r2SCAN+rVV10 gives the SnHgCu2Te2S2 (1 0 1) surface (P1, #1) a surface formation energy of 0.46 J/m2.

r²SCAN predicts that the Co3Mo2Si Laves phase (21-30) surface has a surface formation energy of 2.80 J/m2.

r²SCAN gives a (1 1 1) slab of Hf-Os-Al compound Hf6Os7Al16 (Fm-3m, #225) a surface formation energy of 2.00 J/m2.

r²SCAN predicts that a (1 3 1) slab of W-Mo compound WMo (Cmmm, #65) has a surface formation energy of 3.43 J/m2.

GGA-PBEsol gives a (1 0 0) slab of DyP (dysprosium phosphide) (Fm-3m, #225) a surface formation energy of 0.87 J/m2.

r²SCAN gives the (201) surface of SrPd3Bi2 (C2/m) (remark: perhaps lowered by a distortion) a surface formation energy of 0.61 J/m2.

r²SCAN predicts that a (1 0 3) slab of Y3InO6 (yttrium indium oxide) (P1, #1) has a surface formation energy of 1.33 J/m2.

r²SCAN gives the SnSr16Si7O32 (0 0 1) surface (P1, #1) a surface formation energy of 0.92 J/m2.

r²SCAN gives the (001) surface of ErNiIr (Imma) (no spin) a surface formation energy of 1.90 J/m2.

r2SCAN+rVV10 gives the CaAl(HPO4)(PO4)·2H2O (0 0 1) surface (P21, #4) (another termination) a surface formation energy of 0.63 J/m2.

r²SCAN predicts that the (112) surface of Ag16PbMg7Ge8O32 (I-4) has a surface formation energy of 0.88 J/m2.

r2SCAN+rVV10 predicts that the (0001) surface of CsHoTe2 (R-3m) has a surface formation energy of 0.46 J/m2.

r²SCAN gives the CaGa2O7B2 (10-14) surface (R32, #155) a surface formation energy of 0.75 J/m2.

r2SCAN+rVV10 gives a (0 0 1) slab of ThSnSe (thorium tin selenide) (P4/nmm, #129) a surface formation energy of 0.71 J/m2.

DFT-LDA gives a (1 0 0) slab of Th-Pd compound Th5Pd2 (C2/c, #15) a surface formation energy of 1.44 J/m2.

r²SCAN predicts that the (100) surface of CsBSe3 (P21/c) has a surface formation energy of 0.16 J/m2.

r²SCAN gives the (11-1) surface of Bi12In3CrO28 (P1) (remark: may be polar) a surface formation energy of 0.57 J/m2.

r²SCAN gives a (20-21) slab of Nb-Sn compound NbSn (P63/mmc, #194) (remark: perhaps lowered by a distortion) a surface formation energy of 0.74 J/m2.

r²SCAN gives the (001) surface of Sr3In2UO9 (P21/c) a surface formation energy of 1.12 J/m2.

r2SCAN+rVV10 gives a (1 0 3) slab of Li2CdSnTe4 (lithium cadmium tin telluride) (I-4, #82) a surface formation energy of 0.46 J/m2.

r²SCAN predicts that a (0001) slab of Pt-Ag compound Pt4Ag (R-3m, #166) has a surface formation energy of 1.39 J/m2.

r²SCAN gives a (11-24) slab of FeAs (iron arsenide) (P63/mmc, #194) a surface formation energy of 0.93 J/m2.

r²SCAN gives a (1 -2 1) slab of Hg-Bi compound Hg8Bi (P-1, #2) a surface formation energy of 0.24 J/m2.

r²SCAN predicts that a (1 0 1) slab of Ca-Au compound Ca2Au3 (Immm, #71) has a surface formation energy of 0.85 J/m2.

r2SCAN+rVV10 predicts that the Bi4GeSe7 (10-12) surface (P-3m1, #164) has a surface formation energy of 0.48 J/m2.

r²SCAN predicts that the Rh2ZnO4 spinel (1 0 0) surface (remark: may be polar) has a surface formation energy of 1.91 J/m2.

r²SCAN predicts that a (1 0 1) slab of Ba3O2 (barium oxide) (I41md, #109) has a surface formation energy of 0.33 J/m2.

r²SCAN gives a (10-13) slab of Y2PdAs2 (yttrium palladium arsenide) (P63mc, #186) a surface formation energy of 1.18 J/m2.

r²SCAN predicts that a (1 2 1) slab of CsTaWO6 (cesium tantalum tungsten oxide) (Imma, #74) (remark: may be polar) has a surface formation energy of 1.09 J/m2.

GGA-PBEsol predicts that a (0 0 1) slab of LaNi2P2 (lanthanum nickel phosphide) (I4/mmm, #139) (spin polarization neglected) has a surface formation energy of 1.38 J/m2.

r²SCAN predicts that a (0 0 1) slab of SrRh3P2 (strontium rhodium phosphide) (C2/m, #12) has a surface formation energy of 1.24 J/m2.

r²SCAN gives a (1 0 1) slab of Ru2WSi (ruthenium tungsten silicide) (I4/mmm, #139) a surface formation energy of 1.41 J/m2.